Q: What does r2SCAN+rVV10 give for Ge2SbSe3 (P21/m) (at 300 K)?
A: The wavenumber below which modes carry 50% of the heat in a polycrystal with 100 nm grains is 47 cm^-1 and the wavenumber below which modes carry 90% of the heat in a polycrystal with 100 nm grains is 100 cm^-1.

Q: What does r2SCAN+rVV10 give for ZnInGaTe4 (No. 82) (T = 600 K)?
A: The wavenumber below which modes carry 50% of the heat in a polycrystal with 100 nm grains is 34 cm^-1 and the wavenumber below which modes carry 90% of the heat in a polycrystal with 100 nm grains is 63 cm^-1.

Q: What does r2SCAN+U give for MoO(PO4) (Cc) (at 300 K)?
A: The wavenumber below which modes carry 50% of the heat in a polycrystal with 100 nm grains is 75 cm^-1 and the wavenumber below which modes carry 90% of the heat in a polycrystal with 100 nm grains is 262 cm^-1.

Task: estimate the r2SCAN meta-GGA result for double perovskite NaCa2IO6 (T = 600 K).
Answer: wavenumber below which modes carry 50% of the heat in a polycrystal with 100 nm grains 67 cm^-1 and wavenumber below which modes carry 90% of the heat in a polycrystal with 100 nm grains 267 cm^-1